{"compound": "YScIn2N4", "space_group": "Cm", "system": "+1.5% shear strain between [001] and [010]", "method": "DFT (PBEsol)", "remark": "doubtful", "hole mass (harmonic mean over directions) [m_e]": 0.552}